Simulation summary

DFT (r2SCAN) predicts that cubic TiTaRe₂ (space group Fm3̄m, #225) has a shear modulus of elasticity of 125 GPa and a Young's modulus E of 325 GPa.
hybrid DFT (HSE06) predicts that orthorhombic LiAgIn₂Te₄ (space group P222₁, #17) has a calculated Eg (direct) of 1.57 eV.
Boltzmann equation in PET-MAD, on a structure that the potential relaxed and DFT didn't predicts that Ca2PtO4 (space group Pbam) (temperature: 300) has a κC/(κP + κC) at 300 K (phonon BTE, ML potential) of 1.80 %, a relative weight of the four-phonon channel in the scattering of phonons that carry heat, from MLIP-based Boltzmann transport at 300 K of 7.1 %, a κ-weighted median phonon MFP (MLIP, BTE, 300 K) of 43.1 nm, an a-axis lattice thermal conductivity at 300 K (BTE, machine-learned potential) of 7.79 W/(m·K), a κ_lat along the b axis at 300 K from the phonon Boltzmann equation with a machine-learned potential of 11.27 W/(m·K) and a MLIP-based BTE lattice thermal conductivity along c at 300 K of 29.03 W/(m·K).
an independent-particle absorption spectrum (r2SCAN, shifted to HSE06's gap) predicts that rhombohedral ordered LiTa₀.₁₂₅Nb₀.₈₇₅O₃ (space group R3, #146) has a calculated energy of the absorption threshold above the fundamental gap of 0.06 eV, a Δn at 589 nm of 0.097 and a n at 589 nm of 2.20.
DFT (r2SCAN) predicts that tetragonal Fe₂Rh (space group I4/mmm, #139) has a formation energy per atom of -0.19 eV/atom.
DFT (r2SCAN) gives the (017) face of orthorhombic Fe₅IrB₂ (space group Amm2, #38) a surface energy σ of 2.46 J m⁻².
MPB, on r2SCAN with the gap of HSE06 gives ilmenite-type zinc metastannate a min. pitch of two adjacent waveguides operating at 633 nm of 1133 nm.
r2SCAN+rVV10 predicts that orthorhombic BaAu₂SiTe₄ (space group I222, #23) has a shear modulus of elasticity of 10 GPa and a Young's modulus E of 26 GPa.